Computed values

According to r2SCAN+rVV10, C7H5NdO7S in P-1 has a second-order elastic constant C45 of 8.8 GPa, a second-order elastic constant C46 of 0.5 GPa and a second-order elastic constant C56 of 7.5 GPa.

According to r2SCAN+U, MnPtGeO6 in P-31c has a site-averaged Mn spin moment (incl. induced contributions) of 3 μ_B.

At the r²SCAN level, Zr5Pd in P4/mmm shows a CIELAB lightness L* of 82, an a* value of 1, a CIELAB yellow-blue coordinate b* of 5 and a chroma (C*ab) of 5.

According to r²SCAN, Zr3PdPt2In2Ga in Amm2 (remark: metallic, and in good metals electrons carry most of the heat) has a B/G ratio of 2.23, a longitudinal sound velocity vL of 4.77 km s⁻¹, a shear-wave speed cs of 2.53 km s⁻¹, a mean acoustic wave velocity of 2.83 km s⁻¹, a Debye temperature θD of 316 K and a κ_min of 0.77 W/mK.

According to r²SCAN, Sc2PtAg in P4/mmm has a width of the hyperbolic region of 0.00 eV and an average imaginary part of the interband relative permittivity (800–2500 nm) of 18.

According to r²SCAN, TiTaC in C2/m has an interband ε2 at 3 eV of 15 and an interband ε2 at 5 eV of 12.

According to r²SCAN, Ag2ZnGa in Fm-3m has a plasma frequency of 8.05 eV, an RMS Fermi velocity of 14.4 ×10⁵ m/s and a ρ0 × λ of 11.3 ×10⁻¹⁶ Ω m².

At the r²SCAN level, the 119Sn Mössbauer spectrum of Ti6Sn5 in Immm shows a mean IS (vs. CaSnO3 or SnO2) of 1.85 mm/s.

According to r2SCAN+rVV10, La4PdPtI2 in P2/m has a density of states at the Fermi energy of 0.88 per eV per atom.

According to r²SCAN, Rh2CuGe in P4/mmm has a volume-normalized absorption cross section of a small nanosphere in water (400–700 nm) of 13 μm²/μm³ and a volume-normalized absorption cross section of a small nanosphere in water (700–1350 nm) of 4.7 μm²/μm³.

According to r2SCAN+rVV10, Rb3TlPu2Te6 in C2/m has a n(Pu 5f) per atom summed over filled states of 5.2, a barycentre of the filled part of the Pu 5f band referenced to the valence band edge Ev of -1.47 eV, a n(Te 5s) per atom summed over filled states of 1.7, a barycentre of the filled part of the Te 5s band referenced to the valence band edge Ev of -10.06 eV, a n(Te 5p) per atom summed over filled states of 4.5 and a barycentre of the filled part of the Te 5p band referenced to the valence band edge Ev of -1.59 eV.

According to r²SCAN, PuOBr in P4/nmm has a G-modulus of 22.4 GPa, an E of 53.5 GPa, a Poisson's coefficient ν of 0.19, a crystal density of 8.57 g/cm3, a hydrostatic bulk modulus of 14.7 GPa and a universal anisotropy of 5.8. Measurements on PuOBr (P4/nmm) find a density of 9.08 g/cm³ (tetragonal).

According to r²SCAN, V4W3Mo4 in C2/m has a plasma frequency of 5.74 eV, an RMS Fermi velocity of 6.18 ×10⁵ m/s, a ρ0 × λ of 10.0 ×10⁻¹⁶ Ω m², a lowest plasma frequency ωp of 4.87 eV, a highest plasma frequency ωp in any direction of 6.88 eV and a figure of merit ρλ along the optimal transport axis of 7.30 ×10⁻¹⁶ Ω m².

At the HSE level, ZnIn3AsSe4 in P1 shows a theoretical energy gap of 1.7 eV.

According to HSE, ScV2O6 in Cm has a theoretical energy gap of 2.4 eV.

At the r²SCAN level, Ba3AgBiO6 in R-3c shows an unsigned quadrupole coupling constant (QCC) of O of 4.92 MHz and a highest ν_NQR(O) of 1.44 MHz.

According to r²SCAN, antiperovskite Mg3SbN has a distance to the convex hull of 0.0 meV/atom, a cohesive energy of 3.25 eV atom⁻¹, a crystal density of 4.23 g/cm3 and a formation energy with SOC of -0.756 eV atom⁻¹.

At the r²SCAN level, the 193Ir Mössbauer spectrum of Ca2IrPd3Sb4 in P-4m2 shows an Ir Mössbauer shift δ (w.r.t. Ir metal) of -0.80 mm/s.

At the r2SCAN+rVV10 level, C16H16N2O10Zn in P1 shows a G-modulus of 8.9 GPa, an E of 23.9 GPa, a Poisson's coefficient ν of 0.35, a crystal density of 1.87 g/cm3, a hydrostatic bulk modulus of 21.2 GPa and a universal anisotropy of 4.0.

At the r2SCAN+rVV10 shifted to the HSE06 gap level, Sr2ZnSb2 in Ibam shows a refractive index na at 589 nm of 3.89, an index of refraction along b at a wavelength of 589 nm of 3.97 and an index of refraction for c-polarized light (589 nm) of 4.41.

According to r²SCAN, Na3Ti2VSe6 in C2/m has a magnetic moment at the Ti site of 0.60 μ_B and a magnetic moment at the V site of 2.30 μ_B.

At the r²SCAN level, CoNi4Cu in P4/mmm shows a Vzz(Co) of -0.59 ×10²¹ V/m², a cobalt electric field gradient (EFG) asymmetry parameter of 0.00, an unsigned quadrupole coupling constant (QCC) of Co of 5.97 MHz, a highest ν_NQR(Co) of 1.28 MHz, a Vzz(Cu) of -0.16 ×10²¹ V/m² and a copper electric field gradient (EFG) asymmetry parameter of 0.00.

At the r2SCAN+rVV10 level, NiPtTe2 in P3m1 shows a 450 nm reflectance of 30 %, a 550 nm reflectance of 57 %, a 633 nm reflectance of 55 % and a 650 nm reflectance of 55 %.

According to r2SCAN shifted to the HSE06 gap, BaF3 in Pmmn has a refractive index na at 589 nm of 1.51, an index of refraction along b at a wavelength of 589 nm of 1.94 and an index of refraction for c-polarized light (589 nm) of 1.49.